At the TASK on r2SCAN geometries level, 4H-SiC (P63mc) with V on 2.78% of the C sites (1.3×10²¹ cm⁻³) (periodic array of neutral dopants, site beside 4 Si (hexagonal), at the undoped r2SCAN lattice, site symmetry m, no spin-orbit coupling) (remark: not checked against measurements; another form is close in energy, and other methods may prefer it; one dopant per cell can't show mixed charge states) shows a free-carrier-to-dopant ratio n_free/N_dop (carriers in host bands) of 0.00.

At the LAK on r2SCAN geometries level, bulk GaN (P63mc) in which chlorine occupies 6.25% of the nitrogen positions (impurity density 2.7×10²¹ cm⁻³) (periodic array of neutral dopants, at the undoped r2SCAN lattice, no spin-orbit coupling) (remark: not checked against measurements; the structure may be peculiar to so small a cell; one dopant per cell can't show mixed charge states) shows a free-carrier-to-dopant ratio n_free/N_dop (carriers in host bands) of 0.00.

At the LAK on r2SCAN geometries level, cubic BN (F-43m) with C/(C+B) = 3.12% (2.7×10²¹ cm⁻³) (periodic array of neutral dopants, at the undoped r2SCAN lattice, site symmetry 3m, no spin-orbit coupling) (remark: not checked against measurements; one dopant per cell can't show mixed charge states) shows a free-carrier-to-dopant ratio n_free/N_dop (carriers in host bands) of 0.00.

According to TASK on r2SCAN geometries, F-43m InP containing 6.1×10²⁰ cm⁻³ of Hf_In defects (3.12% of In sites) (periodic array of neutral dopants, at the undoped r2SCAN+rVV10 lattice, no spin-orbit coupling) (remark: not checked against measurements; one dopant per cell can't show mixed charge states) has a free-carrier-to-dopant ratio n_free/N_dop (carriers in host bands) of 0.00.

According to TASK on r2SCAN geometries, InGaZnO₄:Sc (R3m, 11.1% substitution on the In site, [Sc] = 1.4×10²¹ cm⁻³) (crystal with Ga and Zn in separate layers, periodic array of neutral dopants, at the undoped r2SCAN lattice, no spin-orbit coupling) (remark: not checked against measurements) has a free-carrier-to-dopant ratio n_free/N_dop (carriers in host bands) of 0.00.

According to TASK on r2SCAN geometries, cubic SiC (3C, F-43m) doped with 7.6×10²⁰ cm⁻³ Pb (1.56% of the Si sites) (periodic array of neutral dopants, at the undoped r2SCAN lattice, no spin-orbit coupling) (remark: not checked against measurements) has a free-carrier-to-dopant ratio n_free/N_dop (carriers in host bands) of 0.00.

According to TASK on r2SCAN geometries, F-43m GaAs containing 3.4×10²⁰ cm⁻³ of Sc_Ga defects (1.56% of Ga sites) (periodic array of neutral dopants, at the undoped r2SCAN lattice, no spin-orbit coupling) (remark: not checked against measurements) has a free-carrier-to-dopant ratio n_free/N_dop (carriers in host bands) of 0.00.

According to LAK on r2SCAN+rVV10 geometries, the 2H polytype of MoS₂ (P63/mmc) with fluorine replacing 6.25% of the sulfur (2.3×10²¹ dopant atoms per cm³) (bulk layered crystal, periodic array of neutral dopants, at the undoped r2SCAN+rVV10 lattice, site symmetry m, no spin-orbit coupling) (remark: not checked against measurements; another form is close in energy, and other methods may prefer it; one dopant per cell can't show mixed charge states) has a free-carrier-to-dopant ratio n_free/N_dop (carriers in host bands) of 0.00.

At the LAK on r2SCAN geometries level, Si3Ge (P-4m2) with V on 6.25% of the Ge sites (7.5×10²⁰ cm⁻³) (ordered alloy, periodic array of neutral dopants, at the undoped r2SCAN lattice, no spin-orbit coupling) (remark: not checked against measurements; one dopant per cell can't show mixed charge states) shows a free-carrier-to-dopant ratio n_free/N_dop (carriers in host bands) of 0.00.

At the LAK on r2SCAN geometries level, bulk GaN (P63mc) in which calcium occupies 6.25% of the gallium positions (impurity density 2.7×10²¹ cm⁻³) (periodic array of neutral dopants, at the undoped r2SCAN lattice, no spin-orbit coupling) (remark: not checked against measurements; one dopant per cell can't show mixed charge states) shows a free-carrier-to-dopant ratio n_free/N_dop (carriers in host bands) of 0.00.

According to LAK on r2SCAN geometries, cubic SiC (3C, F-43m) with 3.12% of the carbon atoms replaced by magnesium (1.5×10²¹ cm⁻³) (periodic array of neutral dopants, at the undoped r2SCAN lattice, site symmetry 3m, no spin-orbit coupling) (remark: not checked against measurements; another form is close in energy, and other methods may prefer it; one dopant per cell can't show mixed charge states) has a free-carrier-to-dopant ratio n_free/N_dop (carriers in host bands) of 0.00.

According to LAK on r2SCAN+rVV10 geometries, 2H-MoS₂ (P63/mmc) substitutionally doped with selenium to 3.7×10²⁰ cm⁻³ (1% of the sulfur sites) (bulk layered crystal, periodic array of neutral dopants, at the undoped r2SCAN+rVV10 lattice, no spin-orbit coupling) (remark: not checked against measurements) has a free-carrier-to-dopant ratio n_free/N_dop (carriers in host bands) of 0.00.

According to r2SCAN on r2SCAN+rVV10 geometries, 2H-MoTe₂ (P63/mmc) substitutionally doped with rhenium to 2.6×10²⁰ cm⁻³ (2% of the molybdenum sites) (bulk layered crystal, periodic array of neutral dopants, at the undoped r2SCAN+rVV10 lattice, site symmetry mm2, no spin-orbit coupling) (remark: not checked against measurements; another form is close in energy, and other methods may prefer it; one dopant per cell can't show mixed charge states) has a free-carrier-to-dopant ratio n_free/N_dop (carriers in host bands) of 0.00.

According to r2SCAN, InGaZnO4 (R3m) with Pb on 25% of the Zn sites (3.1×10²¹ cm⁻³) (crystal with Ga and Zn in separate layers, periodic array of neutral dopants, at the undoped r2SCAN lattice, site symmetry m, no spin-orbit coupling) (remark: not checked against measurements; the host is distorted throughout the cell; one dopant per cell can't show mixed charge states) has a free-carrier-to-dopant ratio n_free/N_dop (carriers in host bands) of 0.00.